Calculated properties

thermal ALD of NiAl on Al-terminated NiAl(100) from NiCl2, then Al(N(CH3)2)3, then H2, doses: 10 Pa for 2 s then 100 Pa for 10 s then 100 Pa for 10 s, with 5 s purges by a mean-field microkinetic model on optB88-vdW//rev-vdW-DF2 (worse than guessing on published processes) (remark: this model missed its lab check; growth may be false or begin too cold, as the functionals may put it too far downhill; growth from the precursor alone may be false; saturation is unsure, as dense layers rebuild the surface; unlimited, CVD-like growth from an endless supply of gas, with solid C favoured; the amount may depend on the film's assumed reach; the cycles swing, perhaps falsely, and their mean is taken) → net Al atom uptake per ALD cycle at 400 °C 9.2 atoms/nm², net Ni atom uptake per ALD cycle at 400 °C 7.0 atoms/nm²